Calculations on rhombohedral B3GdN6Sr3 (R-3m) with DFT (r2SCAN) yield a computed Eg of 2.56 eV.
Calculations on tetragonal Ac5InNi2Pd2 (P4/mbm) with DFT (r2SCAN) yield a volume per atom of 27.8 A^3/atom.
With r2SCAN+U+rVV10, we obtain for the (010) surface of Na2Co5O10 (P21/m) an E_surf of 0.65 J/m².
Calculations on monoclinic Cd12GdHg2LiS16 (Cm) with r2SCAN+rVV10 (remark: the magnetic order is undecided) yield a highest magnetic moment on any atom of 6.95 μB, a magnetisation μ0M of 0.10 T and an energy change from FM to the most stable non-FM ordering of -1 meV per magnetic atom.
Calculations on the (0001) facet of rhombohedral Ga2LiRh4Sc (R-3m) with DFT (r2SCAN) yield a WF of 3.30 eV.
Calculations on Cd3TeSe2 (Fdd2) with a search for surface states (r2SCAN+rVV10) (remark: may differ on a face or cut of like energy) yield a computed in-gap extent of unoccupied surface states below the bulk CBM of 0.00 eV, a computed extent of occupied surface states into the band gap of 0.00 eV and a computed energy range of the band gap covered by surface states of 0.00 eV.
Calculations on tetragonal BeO7Si2Sn2 (P-421m) with DFT (r2SCAN) (remark: without LO-TO splitting) yield an ω_max(Γ) of 1055 1/cm.
With r2SCAN+rVV10, we obtain for the (100) facet of tetragonal In5KSe10Tl4 (I4/mcm) an ionisation energy of 5.84 eV.
Calculations on interstitial He in FeNiP6 (C2/m) with DFT (r2SCAN) yield a binding energy of an extra helium atom to the host lattice of -0.23 eV, a change in cell volume induced by one extra helium atom of 1.0 Å^3 and a ΔM_tot of the cell on adding one He atom of 0.00 μB.
With DFT (r2SCAN), we obtain for monoclinic AgLu5O18Y6 (Cm) a theoretical density of 6.98 g/cc, a decomposition energy (negative if stable) of 69 meV/atom and a cohesive energy of 6.84 eV atom⁻¹.
With DFT (r2SCAN), we obtain for monoclinic La2O6U (Cc) a heat of formation of -3.64 eV atom⁻¹.
Calculations on Sr2FeTiO6 (P4/mmm) with r2SCANh yield a heat of formation of -2.87 eV atom⁻¹.
Calculations on Ti2Cr2C3 (C2/m) with DFT (r2SCAN) yield a theoretical density of 5.32 g/cc, a decomposition energy (negative if stable) of 27 meV/atom, a cohesive energy of 6.13 eV atom⁻¹ and a density of states at the Fermi level of 0.44 per eV per atom.
With DFT (r2SCAN), we obtain for the (12-32) facet of trigonal Nb2Re3Ta (P-3m1) an E_surf of 3.45 J/m².
With HSEsol, we obtain for triclinic Al31As16Bi2Sb15 (P1) a computed band gap in the presence of spin-orbit coupling of 0.73 eV.
Calculations on Cu2BeHfTe4 (P-42m) with hybrid DFT (HSE06) yield a volume per atom of 27.2 A^3/atom.
Calculations on hexagonal Cu3Ti (P63/mmc) with DFT (r2SCAN) yield a volume per atom of 12.7 A^3/atom.
With DFT (r2SCAN), we obtain for triclinic Ga2Ge2O7 (P-1) a G of 105 GPa and a modulus of elasticity of 271 GPa.
When MoN (hexagonal) is measured, the density is 9.2 g/cm³ (298 K). Calculations on NiAs-type MoN (P63/mmc) with DFT (r2SCAN) yield a theoretical density of 9.17 g/cc, a cohesive energy of 5.69 eV atom⁻¹ and a density of states at the Fermi level of 0.45 per eV per atom.
Calculations on the (11-20) surface of Y3IrPd3 (R-3) with DFT (r2SCAN) yield a WF of 3.83 eV.
With hybrid DFT (HSE06), we obtain for triclinic B2O7Th2 (P-1) a heat of formation of -3.31 eV atom⁻¹.
Calculations on TlBiMoO5 (C2/m) with DFT (r2SCAN) yield a computed smallest direct band-gap energy Eg,dir of 3.33 eV.
Calculations on the (10-10) surface of ScGa3Al2 (P-3m1) with DFT (r2SCAN) yield a WF of 4.01 eV.
Calculations on triclinic PbFe7(SO4)8(OH)7·H2O (P1) with r2SCAN+U+rVV10 yield a highest magnetic moment on any atom of 4.04 μB, a magnetisation μ0M of 0.08 T and an energy change from FM to the most stable non-FM ordering of -48 meV per magnetic atom.